Simulation summary

| crystal | symmetry | case | theory | remark | Fermi contact hyperfine constant of ⁷⁵As [MHz] | b(⁷⁵As) (anisotropic hf term, A∥ = a + 2b) [MHz] |
|---|---|---|---|---|---|---|
| zinc-blende GaAs | F-43m | Sn on Ga's site next to a vacancy of Ga, charge 0, spin 1, about Cs symmetry, nucleus: As with 4 Ga at 2.45 to 2.47 Å, 7.87 Å from the atom with the most spin, mean of 2 alike | PBEsol on HSE06 geometries | probably depends on the cell's size; the isotropic part lacks core polarization; in a test radical the isotropic part was over 25% off the all-electron value | 4.42 | 7.33 |